SrAlGe [P-6m2], on the lattice of BaAlGe by MACE-MPA-0 (machine-learned potential) (remark: without LO-TO splitting) -> top optical phonon 278 cm⁻¹
ordered GaAs0.875P0.125 [P3m1, no. 156] by r2SCAN -> volume 22.4 Å³ per atom
Al1 As1 B1 Sb1 [R3m, no. 160] by PBE -> lowest optical phonon at the zone centre (negative if imaginary) 79.82 cm⁻¹
Ag2 Ga1 Tb1 [Fm-3m, no. 225], uniaxially strained by -2.4% along [001], zero transverse strain by PBEsol -> mean distance to the nearest neighbour 2.895 Å, shortest distance from Ga to its first shell of neighbours 2.895 Å, longest distance from Ga to its first shell of neighbours 2.895 Å
P2 Pb1 Si1 [R3m, no. 160], at p = 1 GPa by PET-OMAD-S+D3(BJ) (machine-learned potential) -> lowest optical phonon at the zone centre (negative if imaginary) 43.69 cm⁻¹
Au2 Co1 Cu1 [C2/m, no. 12] by RPBE -> volume 15.6 Å³ per atom
O2 Ti1 [P42/mnm, no. 136], same cell size and shape as SnO2 by GW (G₀W₀@LDA) -> computed band gap 2.52 eV [measured: unstrained O2 Ti1 (rutile, P42/mnm): band gap 3.05 eV (approximate)]
Mn1 N1 P1 Sn1 [P3m1, no. 156] by MACE-MPA-0 (machine-learned potential) -> elastic constant C44 14.85 GPa, Poisson's ratio (Hill average) 0.358, longitudinal speed of sound in a polycrystal 3.841 km/s, transverse speed of sound in a polycrystal 1.808 km/s, elastic Debye temperature 236.7 K
Ti3WSi4 [Pmmm] by PBE -> energy of formation -0.35 eV per atom
Mn1 Zn3 [P4/mmm, no. 123], +2.25% (100) biaxial strain by PBE -> density of states within about 0.4 eV of the Fermi level 0.459 states/eV per atom, largest spin moment on one atom 2.853 μB, energy relative to the unstrained cell 6.754 meV/atom, mean in-plane stress, positive in tension 3.618 GPa [measured: unstrained Mn1 Zn3 (α): ordered moment 2.5 μB (for Mn, neutron diffraction)]
Be3 Mg1 S3 Se1 [R3m, no. 160] by PBEsol -> density 2.816 g/cm³, mean distance to the nearest neighbour 2.162 Å, lattice constant a 3.576 Å, lattice constant c 36.18 Å, mean distance from the Mg site to its 4 nearest neighbours 2.432 Å
In3GaN4 [Cm], +2.4% biaxial strain in the (100) plane, other dimensions held by rev-vdW-DF2 -> computed band gap 0.00 eV
Co2 Ni1 Pt1 [Pmmm, no. 47] by SevenNet-0 (machine-learned potential) -> shear modulus (Hill average) 77.86 GPa, Young's modulus (Hill average) 211.4 GPa, Poisson's ratio (Hill average) 0.357, longitudinal speed of sound in a polycrystal 5.256 km/s, transverse speed of sound in a polycrystal 2.475 km/s, elastic Debye temperature 360.9 K
ordered Ta0.5Nb0.5C [P-6, no. 174] by PET-OMat-S (machine-learned potential) (remark: without LO-TO splitting) -> top optical phonon 740 cm⁻¹
ordered Cs0.5Rb0.5PbI3 [P4/mmm, no. 123] by PBE (remark: doubtful: it includes the strain energy of another functional's geometry) -> energy of formation -1.09 eV per atom
Sr2MnO4 [I4/mmm], -0.8% biaxial strain in the (001) plane by PBE -> largest spin moment on one atom 2.571 μB, energy relative to the unstrained cell 1.485 meV/atom, mean in-plane stress, positive in tension -2.097 GPa [measured: unstrained Sr2MnO4 (K2NiF4 type, I4/mmm): ordered moment 2.42 μB (for Mn, along c, neutron diffraction)]